{"formula": "zircon-type YAsO4", "sg": "I41/amd", "xc": "GGA-PBE", "C44 [GPa]": 59.35, "Hill-averaged Poisson ratio": 0.309, "longitudinal sound velocity vl (polycrystalline) [km s⁻¹]": 6.467, "transverse acoustic velocity vT in polycrystalline form [km s⁻¹]": 3.400, "Debye temperature ΘD from the average sound velocity [K]": 474.8}
{"formula": "CuPt-ordered Ga₂PAs", "case": "Sb_As center, 1/7 substitution", "xc": "HSE06@PBE", "calculated largest spacing between adjacent energy levels near the Fermi level [eV]": 1.523, "calculated occupied-unoccupied gap [eV]": 1.523, "experiment": "undoped GaP0.5As0.5 (alloy, F-43m): band gap = 2.05 eV"}
{"formula": "zinc-blende SiGe", "sg": "F-43m", "case": "(110) surface, 4.0 Å film, hydrogen-capped", "xc": "DFT-LDA", "calculated band-gap energy [eV]": 2.19, "experiment": "Si0.5Ge0.5 (alloy, amorphous): optical gap = 1.45 eV (film, hydrogenated a-Si,Ge:H, about 50 at.% Ge, glow discharge, Tauc plot)"}
{"formula": "(112̄0)-oriented Cd1 Te2 Zn1 surface", "sg": "R3m", "case": "8.8 Å thin film", "xc": "GGA-PBEsol", "electron affinity [eV]": 3.64}